Calculated properties

triclinic Ag2GaInSeTe3 in P1 by LAK (remark: doubtful: it includes the strain energy of another functional's geometry) => E_mix (ref. Ag2In2SeTe3 and Ag2Ga2SeTe3, both C2) 1.094 meV/atom